First-principles data

Tl3CrSb2Se6 (space group C2/m) by r2SCAN+rVV10 → V/N 26 Å³ per atom
EuK₄O₉Si₃ (space group Ama2) by DFT-r2SCAN → V/N 15 Å³ per atom
AgRbSe₃Th (space group Cmcm) by r2SCAN+rVV10 shifted to the HSE06 gap → static index of refraction (electronic only) 2.43, electronic dielectric constant 5.91, n(589 nm) 2.61, long-wavelength refractive-index anisotropy 0.188, birefringence value (Δn) at λ = 589 nm 0.250, Abbe number V_d 9.9
Ag₂Cl₈RbV (space group P1̄) by r2SCAN+rVV10 → CBM effective mass 4.50 m0
BaGaIrO₆ (space group P312) by DFT-r2SCAN → average Bader volume per Ba atom 25.7 Å³, average Bader volume per Ga atom 7.1 Å³, average Bader volume per Ir atom 10.4 Å³, average Bader volume per O atom 14.9 Å³
FeNiPdPt (space group I4̄m2) by DFT-r2SCAN → Fe 3d partial density of states at the Fermi level per eV per Fe atom 0.50, Ni 3d partial density of states at the Fermi level per eV per Ni atom 1.95, Pd 4d partial density of states at the Fermi level per eV per Pd atom 0.42, Pt 5d partial density of states at the Fermi level per eV per Pt atom 0.43
AlY₃Zn₂ (space group P3̄m1) by DFT-r2SCAN → imaginary part of the interband dielectric function at 0.5 eV 17, imaginary part of the interband dielectric function at 0.75 eV 8.3, imaginary part of the interband dielectric function at 1 eV 9.4, imaginary part of the interband dielectric function at 1.25 eV 23, imaginary part of the interband dielectric function at 1.5 eV 26, imaginary part of the interband dielectric function at 2 eV 22
Ca₃P₁₄Si₈ (space group P2₁/c) by DFT-r2SCAN → electron effective mass along a direction 15° from [001] 0.58 m0, electron m* (∥ b) 1.2 m0, electron effective mass at 15° from the normal to the bc plane 2.3 m0
Mn6Sn2CN (space group P4/mmm) by DFT-r2SCAN → incompressibility 99 GPa
Ga₅In₂Sn₂ (space group C2/m) by DFT-r2SCAN → g(E_F) 0.39 per eV per atom
NbIrP (space group Pnma) by DFT-r2SCAN → g(E_F) 0.32 per eV per atom
FeLi₃Mn₂O₆ (space group C2/m) by r2SCAN+U → electron m* (∥ b) 2.0 m0, effective mass m_n* for electrons 5° away from the a axis 2.6 m0, effective electron mass at 5° to the ab-plane normal 21 m0
AlCaYZn (space group F4̄3m) by DFT-r2SCAN → real part ε_1 of the complex permittivity for 633 nm light 4.2, imaginary part of the relative permittivity at 633 nm 19
3R-CS₂Ta₂ by DFT-HSE06 → calculated E_gap 0.0 eV
Au₂Te₃Zr (space group C2/m) by r2SCAN+rVV10 → electron DOS effective mass 2.3 m0, effective density of states for electrons at T = 300 K 8.6e+19 cm⁻³, energy distance from the lowest conduction band to the next 0.32 eV, hole effective mass 0.49 m0, hole DOS mass m_dh 1.0 m0, effective density of states for holes at T = 300 K 2.7e+19 cm⁻³
MnNbPd₂ (space group P4/mmm) by DFT-r2SCAN → formation energy -0.3 eV per atom
Ce₃NaRb₃S₈ (space group R3̄m) by r2SCAN+rVV10 → m* of holes parallel to the (001) plane 5.6 m0, m_h* (∥ c) 15 m0
AgKPuTe₃ (space group Cmcm) by r2SCAN+rVV10 → E_above_hull 13 meV atom⁻¹, atomization energy per atom 3.55 eV per atom, calculated density 6.60 g/cm3, SOC-corrected formation energy -0.997 eV per atom
Al₄Co₄La₃ (space group I4̄3m) by DFT-r2SCAN → average Bader volume per La atom 23.2 Å³, average Bader volume per Co atom 20.8 Å³, average Bader volume per Al atom 14.9 Å³
NiSb₃Ti₅ (space group P6₃/mcm) by DFT-r2SCAN → V/N 17 Å³ per atom
Al₂O₉Sr₃W (space group P3̄m1) by DFT-r2SCAN → EFG tensor eigenvalue V_zz for Al 0.61 ×10²¹ V/m², EFG asymmetry (Al) 0.00, Al quadrupolar coupling constant C_Q (absolute value) 2.16 MHz, highest nuclear quadrupole resonance frequency of aluminum 0.647 MHz, EFG tensor eigenvalue V_zz for W 0.59 ×10²¹ V/m², EFG asymmetry (W) 0.00
B₂Fe₂K₂O₇ (space group P321) by r2SCAN+U shifted to the HSE06 gap → static index of refraction (electronic only) 1.68, electronic dielectric constant 2.83, n(589 nm) 1.72, long-wavelength refractive-index anisotropy 0.011, birefringence value (Δn) at λ = 589 nm 0.018, Abbe number V_d 27
As₄Cu₃La₂Pd (space group P4̄m2) by DFT-r2SCAN → average Bader volume per La atom 21.4 Å³, average Bader volume per Pd atom 18.7 Å³, average Bader volume per Cu atom 13.5 Å³, average Bader volume per As atom 21.2 Å³
Fe₃O₁₄SbSi₂Sr₃ (space group P321) by r2SCAN+U → electron m* (∥ c) 3.0 m0